Compound  Symmetry  Functional  Result
Al4 As7 N1 Sb4  R3m, rhombohedral  r2SCAN  ρ 4.571 g/cm3; mean nearest-neighbour (NN) spacing 2.449 Å; lattice parameter a 3.998 Å; c-axis lattice parameter 89.22 Å; average Sb-site bond length (4 nearest neighbors) 2.752 Å
Cd2 Te5 Zn3  I-4m2, tetragonal  r2SCAN  ρ 5.649 g/cm3; mean nearest-neighbour (NN) spacing 2.695 Å; lattice parameter a 4.433 Å; c-axis lattice parameter 31.68 Å; average Te-site bond length (4 nearest neighbors) 2.726 Å
Ag2Ni5  I4/mmm  PBEsol  ρ 9.923 g/cm3; mean nearest-neighbour (NN) spacing 2.473 Å; lattice parameter a 2.623 Å; c-axis lattice parameter 24.77 Å; average Ni-site bond length (first coordination sphere) 2.561 Å
Ge1 Si1  P6_3/mmc, hexagonal  r2SCAN  ρ 4.702 g/cm3; mean nearest-neighbour (NN) spacing 2.612 Å; lattice parameter a 3.765 Å; c-axis lattice parameter 5.795 Å; shortest distance between silicon and a neighbouring atom 2.612 Å
Ac1 Ag1 K1 Sc1 Se4  P2/m, monoclinic  r2SCAN  ρ 5.546 g/cm3; mean nearest-neighbour (NN) spacing 2.892 Å; lattice parameter a 7.358 Å; b-axis lattice constant 4.230 Å; c-axis lattice parameter 7.553 Å; interaxial angle β in the conventional cell 110.6 deg
O8 Pt1 Sn3  Immm, orthorhombic  r2SCAN  ρ 7.924 g/cm3; mean nearest-neighbour (NN) spacing 2.031 Å; lattice parameter a 6.421 Å; b-axis lattice constant 6.645 Å; c-axis lattice parameter 6.672 Å; mean bond length at the Pt site for 6-fold coordination 2.028 Å
O6 Pt2 Ti1  P-31m, trigonal  r2SCAN  ρ 9.294 g/cm3; mean nearest-neighbour (NN) spacing 1.999 Å; lattice parameter a 5.133 Å; c-axis lattice parameter 4.181 Å; average Ti-site bond length (6 nearest neighbors) 1.996 Å
HfTiZn2  P4mm  r2SCAN  ρ 8.856 g/cm3; mean nearest-neighbour (NN) spacing 2.740 Å; lattice parameter a 2.982 Å; c-axis lattice parameter 7.532 Å; average Zn-site bond length (first coordination sphere) 2.877 Å